DFT results

crystal	system	method	remark	result
amorphous Al2SiO5	reaction Si-O + NH3 → Si-NH2 + H-O of one molecule with one Si-O bond, at one 1.61 Å bond picked as typical, with the attacked Si bonded to 4 O, and the leaving O to 1 Si and 1 Al at an angle of 150° to the bond	r2SCAN on r2SCAN+rVV10 geometries	barely checked against measurements; a learned potential made the glass; other bonds change too; probably about 0.2 eV too low, to judge by coupled cluster on molecules; the search is unsure in glasses with a metal; the highest of 2 saddles; includes the molecule's move from another atom, where it may react more easily; the attacked bond doesn't fully break; a higher saddle may lie on the way	ΔE‡ relative to the molecule's lowest minimum beside the bond 1.06 eV
BH_ads → B_ads + H_ads on the (211) surface of rhodium	-	r2SCAN+rVV10//rev-vdW-DF2	not checked against measurements; the slab's lower magnetic state isn't used	reaction energy at infinite separation of the adsorbed species -0.34 eV
TiSi2(s) formation via TiF4(g) + 8 SiH3Cl(g) → TiSi2(s) + 4 SiCl2(g) + 2 SiF2(g) + 12 H2(g)	-	CCSD(T) with measured sublimation enthalpies and rev-vdW-DF2's formation energy of the solid	-	reaction enthalpy at 298 K 6.52 eV
free-standing HfO2 slab (parent phase: monoclinic P21/c, orientation: (111), cation layers: 8)	H2O adsorbed on both faces, 4 per 49 Å² on each	LDA on r2SCAN+rVV10 geometries	not checked against measurements; sensitive to the arrangement of H	magnitude of the vacuum-level step across the film 0.00 eV